Calculated properties

1. vanadium tetraphosphide (VP4) [C2/c], (001) face, 5.4 Å thick film: r2SCAN+rVV10 (remark: doubtful: it includes the strain energy of another functional's geometry) surface energy 1.15 J/m²
2. TaW4MoN6 [P3m1], neutral vacancy on the W sublattice (site 1 of 4), 48-atom simulation cell: r2SCAN+SOC density of states within about 0.4 eV of the Fermi level 0.534 states/eV per atom
3. Sr5Si2As [Fmmm]: r2SCAN+SOC density of states within about 0.4 eV of the Fermi level 0.307 states/eV per atom
4. HfMnIr2Co2Al2 [P-4m2]: DFT-PBEsol lattice constant a 4.199 Å, lattice constant c 6.104 Å
5. Ir2Cu3Al3 [P3m1]: SevenNet-0 (machine-learned potential) energy of formation -0.38 eV per atom
6. SrNiAl2 [R3m], (11-20) face, 6.3 Å thick film: DFT-PBEsol surface energy 1.10 J/m²
7. Ga3Al4P7 [Imm2], Sn substituting for Al (site 1 of 2), 1 in 8: DFT-HSE06 (remark: doubtful: it includes the strain energy of another functional's geometry) substitution energy 2.55 eV
8. Sc4AsTe3 [I4/mmm], (100) face, 11.4 Å thick film: DFT-PBEsol surface energy 0.41 J/m²
9. Ba2Zn [I4/mmm]: r2SCAN+rVV10+SOC density of states within about 0.4 eV of the Fermi level 0.909 states/eV per atom
10. Ba5Bi2OSe [P4/mmm], Br atom occupying a Se lattice site, on 1 of 4 sublattice sites: DFT-HSE06 (remark: doubtful: it includes the strain energy of another functional's geometry) substitution energy 0.68 eV
11. Ti3NSe [Cmcm], (110) face, 12.2 Å thick film: DFT (LDA) work function 3.56 eV
12. ZrTa3Nb4 [P4/mmm], Ti atom occupying a Zr lattice site, on 1 of 4 sublattice sites: DFT-r2SCAN density of states within about 0.4 eV of the Fermi level 1.435 states/eV per atom
13. Pd3Cu2 [C2/m]: PET-OMat-S (machine-learned potential) volume 14.1 Å³ per atom
14. VSn3Se8 [P-3m1]: DFT (LDA) net moment 0.09 μB per atom
15. Au3Sn2Sb2 [C2/m], Pd atom occupying an Au lattice site (7-fold site), on 1 of 12 sublattice sites: r2SCAN+SOC density of states within about 0.4 eV of the Fermi level 0.403 states/eV per atom
16. Y3Sc5N8 [C2/m], neutral Cu interstitial defect, 32-atom simulation cell, with respect to the elemental phases: DFT-PBEsol defect formation energy 4.30 eV